DFT results

We ran HSE06+SOC on electrons in the conduction band of ZrBi₂CaO₆ in #146 and found that its maximum power factor per unit relaxation time (PF/τ) at 300 K is 10 ×10¹⁰ W/(m K² s), its maximum power factor per unit relaxation time (PF/τ) at 600 K is 20 ×10¹⁰ W/(m K² s) and its maximum power factor per unit relaxation time (PF/τ) at 900 K is 25 ×10¹⁰ W/(m K² s).
When p-type carriers in TbS₂ in #14 is calculated with r2SCAN+SOC (remark: The undoped crystal's own electrons and holes change the coefficient by 10 μV/K or more up to 10¹⁸ per cm³ at 600 K and up to 10¹⁹ at 900 K, and the second set's often at heavier doping and lower temperature too. Those values hang on the gap, and on giving electrons and holes the same relaxation time. r2SCAN usually makes a gap too narrow. In the DFT code and without spin-orbit coupling, HSE06 gives these bands a gap of 1.06 eV), the maximum power factor per unit relaxation time (PF/τ) at 300 K is 28 ×10¹⁰ W/(m K² s), the maximum power factor per unit relaxation time (PF/τ) at 600 K is 53 ×10¹⁰ W/(m K² s) and the maximum power factor per unit relaxation time (PF/τ) at 900 K is 74 ×10¹⁰ W/(m K² s).
We ran r2SCAN+SOC on holes in C2H5LiS in P21/c and found that its maximum power factor per unit relaxation time (PF/τ) at 300 K is 16 ×10¹⁰ W/(m K² s), its maximum power factor per unit relaxation time (PF/τ) at 600 K is 15 ×10¹⁰ W/(m K² s) and its maximum power factor per unit relaxation time (PF/τ) at 900 K is 13 ×10¹⁰ W/(m K² s).
We ran r2SCAN+SOC on electrons in the conduction band of alpha′-Ga₂S₃ in #9 and found that its largest ratio of power factor to scattering time at 300 K with a thermopower of at least 100 μV/K in magnitude is 2.1 ×10¹⁰ W/(m K² s) and its largest ratio of power factor to scattering time at 600 K with a thermopower of at least 100 μV/K in magnitude is 23 ×10¹⁰ W/(m K² s).
When holes in SiSeS in Ima2 is calculated with HSE06+SOC, the maximum power factor per unit relaxation time (PF/τ) at 300 K is 12 ×10¹⁰ W/(m K² s), the maximum power factor per unit relaxation time (PF/τ) at 600 K is 24 ×10¹⁰ W/(m K² s) and the maximum power factor per unit relaxation time (PF/τ) at 900 K is 31 ×10¹⁰ W/(m K² s).
We ran HSE06+SOC on p-type carriers in BiBa₅SbO₂ in #123 and found that its largest ratio of power factor to scattering time at 300 K with a thermopower of at least 100 μV/K in magnitude is 3.2 ×10¹⁰ W/(m K² s).
When holes in PbZrO3 in Imma is calculated with HSE06+SOC, the maximum power factor per unit relaxation time (PF/τ) at 300 K is 8.6 ×10¹⁰ W/(m K² s), the maximum power factor per unit relaxation time (PF/τ) at 600 K is 26 ×10¹⁰ W/(m K² s) and the maximum power factor per unit relaxation time (PF/τ) at 900 K is 40 ×10¹⁰ W/(m K² s).
When electrons in the conduction band of PbSe₃ in #11 is calculated with r2SCAN+SOC (remark: The undoped crystal's own electrons and holes change the coefficient by 10 μV/K or more up to 10¹⁸ per cm³ at 300 K, up to 10¹⁹ at 600 K and up to 10²⁰ at 900 K, and the second set's often at heavier doping and lower temperature too. Those values, of which some even have their sign reversed, hang on the gap, and on giving electrons and holes the same relaxation time. r2SCAN usually makes a gap too narrow. HSE06 gives these bands a gap of 0.39 eV), the largest ratio of power factor to scattering time at 300 K with a thermopower of at least 100 μV/K in magnitude is 5.3 ×10¹⁰ W/(m K² s) and the largest ratio of power factor to scattering time at 600 K with a thermopower of at least 100 μV/K in magnitude is 20 ×10¹⁰ W/(m K² s).
We ran r2SCAN+SOC on p-type carriers in MoO₃ in #7 and found that its maximum power factor per unit relaxation time (PF/τ) at 300 K is 29 ×10¹⁰ W/(m K² s), its maximum power factor per unit relaxation time (PF/τ) at 600 K is 59 ×10¹⁰ W/(m K² s) and its maximum power factor per unit relaxation time (PF/τ) at 900 K is 74 ×10¹⁰ W/(m K² s).
We ran HSE06+SOC on holes in SrCaMgAs2 in Cmc21 and found that its maximum power factor per unit relaxation time (PF/τ) at 300 K is 3.2 ×10¹⁰ W/(m K² s), its maximum power factor per unit relaxation time (PF/τ) at 600 K is 9.3 ×10¹⁰ W/(m K² s) and its maximum power factor per unit relaxation time (PF/τ) at 900 K is 19 ×10¹⁰ W/(m K² s).
We ran HSE06+SOC on electrons in the conduction band of Na3As-type Na₃Sb and found that its maximum power factor per unit relaxation time (PF/τ) at 300 K is 1.3 ×10¹⁰ W/(m K² s), its maximum power factor per unit relaxation time (PF/τ) at 600 K is 3.5 ×10¹⁰ W/(m K² s) and its maximum power factor per unit relaxation time (PF/τ) at 900 K is 6.4 ×10¹⁰ W/(m K² s).
When p-type carriers in BeZn₃Se₄ in #215 is calculated with r2SCAN+SOC, the largest ratio of power factor to scattering time at 600 K with a thermopower of at least 100 μV/K in magnitude is 29 ×10¹⁰ W/(m K² s).